Simulation summary

CHGNet 0.3.0 (machine-learned potential) run on γ-Si₃N₄ [Fd3̄m] finished: bulk modulus K = 245 GPa; vs lab value: bulk modulus 290 GPa (γ, spinel, equation of state)
SevenNet-l3i5 (machine-learned potential) run on Cs₂LiLuCl₆ [R3̄m] finished: bulk modulus K = 17 GPa
r2SCAN run on Ag finished: bulk modulus K = 104 GPa; vs lab value: bulk modulus 101 GPa
PET-MAD-S 1.6 (machine-learned potential) run on AuInS₂ [P3m1] finished: bulk modulus K = 48 GPa
PBEsol run on 2H-Ge finished: bulk modulus K = 66 GPa; vs lab value: Ge (Fd-3m): bulk modulus 77.8 GPa (single crystal, 298 K, from single-crystal stiffnesses)
PET-MAD-S 1.6 (machine-learned potential) run on Mo₂ZrN₃ [P6̄m2] finished: bulk modulus K = 258 GPa
PET-OMat-S (machine-learned potential) run on MnAgGe [I4/mmm] finished: bulk modulus K = 61 GPa
PET-OMat-S (machine-learned potential) run on Cr₃Si₄As₂ [C222] finished: bulk modulus K = 166 GPa
MACE-MPA-0 (machine-learned potential) run on GeO [Fm3̄m] finished: bulk modulus K = 181 GPa
revPBE+D3(BJ) run on AgO₄I [I4̄2m] finished: bulk modulus K = 35 GPa
PET-OMat-S (machine-learned potential) run on Co₂FeAl [Cmmm], Cmmm order with 67% unlike pairs finished: bulk modulus K = 184 GPa
PBEsol run on CSi₂ [P3m1] finished: bulk modulus K = 142 GPa
PET-OMat-S (machine-learned potential) run on MAB phase Mo2AlB2 [Cmmm] finished: bulk modulus K = 249 GPa
MACE-MPA-0 (machine-learned potential) run on Gd₂GaAlO₆ [Cm] finished: bulk modulus K = 140 GPa
SevenNet-l3i5 (machine-learned potential) run on BaCuCoAs₂ [F222] finished: bulk modulus K = 58 GPa
PBE+D3(BJ) run on ZrSSe [P3m1], on the lattice of SnSSe finished: bulk modulus K = 34 GPa
PET-OMAD-S (machine-learned potential) run on ZrSn₃Se₈ [R3̄m], on the lattice of ZrSn3S8 finished: bulk modulus K = 56 GPa
PBE run on diamond cubic Si [Fd-3m] finished: bulk modulus K = 89 GPa; vs lab value: bulk modulus 99 GPa (experimental reference value)
AM05 run on B1 TiC, on the lattice of TiN finished: bulk modulus K = 338 GPa; vs lab value: unstrained TiC (rock-salt, Fm-3m): bulk modulus 242 GPa
MACE-MPA-0 (machine-learned potential) run on Mn₃Fe₃Ga₂C₂ [P4̄m2] finished: bulk modulus K = 152 GPa
PET-OMat-S (machine-learned potential) run on In5NP3As [Imm2] finished: bulk modulus K = 63 GPa
SevenNet-0 (machine-learned potential) run on SnGeTi₄O₁₂ [C2] finished: bulk modulus K = 10 GPa
PET-MAD-S 1.6 (machine-learned potential) run on Y₂BiP₃ [P6̄m2] finished: bulk modulus K = 78 GPa
PBEsol run on GaP finished: bulk modulus K = 85 GPa; vs lab value: bulk modulus 89.3 GPa